Computed values

Q: What does v2-sregTM give for a two-dimensional crystal of PtTa₂S₄Se₂ (space group C2/m) (2 layers)?
A: The work function Φ is 5.27 eV.

Task: estimate the r2SCAN result for the (010) facet of Sc₃RhCo₂Ge₃ (space group Amm2) (16.6 Å film).
Answer: work function Φ 3.66 eV

Q: What does r2SCAN give for the (11-20) surface of Ba2AuSi (space group R3m) (4.4 Å film)?
A: The work function Φ is 2.43 eV.

Q: What does HSE06 give for the (101̄1) facet of ThCd₂ (space group P6/mmm) (15.9 Å film)?
A: The work function Φ is 3.65 eV.

Q: What does r2SCAN give for the (0001) surface of EuHg3 (space group P63/mmc) (7.6 Å film) (remark: not the ground state)?
A: The work function Φ is 3.57 eV.

Task: estimate the PBEsol result for the (110) facet of TiNiAg (space group I4mm) (8.9 Å film).
Answer: work function Φ 4.53 eV

Q: What does PBEsol give for the (112̄0) facet of Ir₂InO₆ (space group P3̄1m) (10.2 Å film) (remark: doubtful)?
A: The work function Φ is 5.71 eV.

Q: What does r²SCAN+SOC give for the (100) facet of TaPd₃ (space group Pmmn) (11.3 Å film)?
A: The work function Φ is 4.81 eV.

Q: What does SG4 give for the (110) facet of Sc₃In₂Te₆ (space group C2/m) (17.8 Å film)?
A: The work function Φ is 4.60 eV.

Q: What does mBEEF give for the (11-20) surface of MgScS2 (space group R-3m) (9.0 Å film)?
A: The work function Φ is 3.11 eV.

Q: What does r2SCAN give for the (112̄0) facet of Ba₂Pd₆CuP (space group R3̄m) (6.8 Å film)?
A: The work function Φ is 3.34 eV.

Q: What does HSE06 give for the (101̄0) facet of Mg₄Pt₂PdAu (space group R3̄m) (6.5 Å film)?
A: The work function Φ is 3.92 eV.

Task: estimate the MS-B86bl result for the (112̄0) facet of Ru₂PtNiAl₄ (space group R3̄m) (10.5 Å film).
Answer: work function Φ 4.83 eV

Q: What does r2SCAN give for the (11-20) surface of NbPtGe (space group P-6m2) (10.8 Å film)?
A: The work function Φ is 4.74 eV.

Task: estimate the HSE06 result for the (100) surface of NbRhPtCu (space group I-4m2) (5.9 Å film).
Answer: work function Φ 4.56 eV

Task: estimate the LDA result for the (100) facet of Mg₅Zn₄ (space group I4/mmm) (17.5 Å film).
Answer: work function Φ 3.68 eV

Q: What does r2SCAN give for the (001) facet of ZrIr₂Si (space group Cmcm) (3.4 Å film)?
A: The work function Φ is 4.16 eV.

Q: What does HSE06 give for the (110) facet of W₅Ag₂ (space group C2/m) (8.7 Å film)?
A: The work function Φ is 4.58 eV.

Q: What does r²SCAN+SOC give for the (101) facet of Hf₄CuGa (space group P4/mcc) (4.0 Å film)?
A: The work function Φ is 3.74 eV.

Q: What does WC give for the (101̄0) facet of Co₂Ga₂Ge (space group P3̄m1) (13.7 Å film)?
A: The work function Φ is 4.60 eV.

Q: What does r²SCAN+SOC give for the (110) facet of Hf₂TaRu (space group P4/mmm) (11.3 Å film)?
A: The work function Φ is 4.29 eV.

Q: What does HSE06+D3(BJ) give for a two-dimensional crystal of ZrTiSe₂Te₂ (space group P2/m) (3 layers)?
A: The work function Φ is 5.06 eV.

Q: What does LDA give for a (001)-oriented film of HfVO₄ (about 10 Å thick ({110} on the underlying tetragonal axes), with Se for the outermost O) (remark: doubtful)?
A: The work function Φ is 5.98 eV.

Q: What does PBEsol give for a (110)-oriented film of CrMnAl₂ (about 10 Å thick, with Cd for the outermost Al)?
A: The work function Φ is 4.49 eV.